Computed values

With ωB97M-V//ωB97X-D3(BJ), we obtain for the gas-phase reaction e + CO → O⁺ + C + 2e (remark: not checked against measurements; unsure, as CCSD(T) disagrees) a 0 K thermochemical limit for the reaction of 24.91 eV. With ωB97M-V//ωB97X-D3(BJ), we obtain for the gas-phase dissociative electron attachment e⁻ + WCp2 → WCp + Cp⁻ (remark: not checked against measurements; a ground state's spin is unsure; a structure keeps a stray imaginary mode) a 0 K thermochemical limit for the reaction of 4.27 eV.